Computed values

| crystal | symmetry | case | theory | remark | result |
|---|---|---|---|---|---|
| BeZnCd<sub>2</sub>SeTe<sub>3</sub> | Amm2 | - | HSE06 hybrid DFT | - | maximum phonon frequency at Γ (simulation cell) 445.2 cm-1; E<sub>mix</sub> (ref. Be<sub>2</sub>Cd<sub>2</sub>SeTe<sub>3</sub> and Zn<sub>2</sub>Cd<sub>2</sub>SeTe<sub>3</sub>, both Amm2) -9.511 meV atom⁻¹ |
| SrIrGe<sub>3</sub> | I4mm | - | DFT (PBEsol) | - | DOS near E<sub>F</sub> (about ±0.2 eV) 0.340 states/eV per atom; Drude plasma energy ħω_p averaged over directions 4.051 eV; ab-plane unscreened plasma frequency 3.717 eV; c-axis unscreened plasma energy 4.649 eV; directionally averaged resistivity–mean free path product 19.69 10⁻¹⁶ Ω m²; basal-plane resistivity scaling figure of merit (ρ<sub>0λ</sub>) 24.05 10⁻¹⁶ Ω m² |
| TeSe<sub>2</sub> | R-3m | +1% biaxial strain in the (0001) plane | vdW-DF-C09 | - | strain energy per atom 1.382 meV atom⁻¹; mean in-plane stress σ<sub>∥</sub> (positive = tensile) 0.845 GPa |
| B<sub>3</sub>NP<sub>2</sub> | Imm2 | +2.4% uniaxial strain along [001] | DD-RSH-CAM | - | calculated smallest valence-to-conduction band gap at the same k-point 2.036 eV |
| CaMgAgY | F-43m | +3.6% uniaxial strain along [110], other dimensions held | DFT-LDA | - | DOS near E<sub>F</sub> (about ±0.2 eV) 0.798 states/eV per atom; ⟨v<sub>F</sub>⟩ 3.971 10⁵ m/s |
| CrCdInF6 | P312 | - | r2SCAN meta-GGA | - | volume 17.2 Å³ per atom |
| CsHgInCl<sub>6</sub> | P312 | - | r2SCAN+D4 | doubtful | harmonic average of the effective mass of holes over crystal directions 4.491 m_e |
| Pb3Bi2S6 | R-3m | - | r2SCAN+rVV10 | - | calculated band gap E<sub>g</sub> 0.93 eV |
| ZnPb<sub>3</sub>S<sub>3</sub>Se | R3m | - | r2SCAN meta-GGA | doubtful: the cell's symmetry or starting geometry may have kept it from a lower structure; without LO-TO splitting | ω<sub>max</sub>(Γ) 250 cm-1 |
| CdPbAs<sub>2</sub> | P-4m2 | - | DFT (PBEsol) | - | volume 29.5 Å³ per atom |
| InAlAsBi | Pmmn | on the lattice of InAlAsSb | WC | - | DOS near E<sub>F</sub> (about ±0.2 eV) 0.356 states/eV per atom |
| Na₂TlPSe₄ | I-42m | - | r2SCAN meta-GGA | - | lowest optical phonon frequency at Γ (imaginary shown as negative) 24.38 cm-1; ε<sub>∞</sub> (isotropic average) 5.255; long-wavelength refractive index n<sub>∞</sub> averaged over polarisation directions 2.292; birefringence (n<sub>e</sub> − n<sub>o</sub>) 0.151 |
| BaPbSO<sub>6</sub> | P312 | on the lattice of RaPbSO6 | HSE06 hybrid DFT | - | calculated smallest valence-to-conduction band gap at the same k-point 3.105 eV |
| MgRuO4 | P2/c | - | r2SCAN meta-GGA | - | average distance from Ru to its 6 nearest neighbors 1.905 Å |
| In<sub>5</sub>AlP<sub>4</sub>Sb<sub>2</sub> | P3m1 | +1.5% uniaxial strain along [1-100], other dimensions held | DFT (PBEsol) | - | strain energy per atom 1.852 meV atom⁻¹; uniaxial stress σ (positive in tension) 1.423 GPa |
| ZrPtZn | P-62m | - | DFT (PBEsol) | - | K<sub>0</sub> 164 GPa |